DFT results

With DFT-PBEsol, we obtain for the (100) facet of orthorhombic Si1 Ti5 in Cmmm, no. 65 (film 5.9 angstroms in thickness) a calculated Eg of 0.00 eV.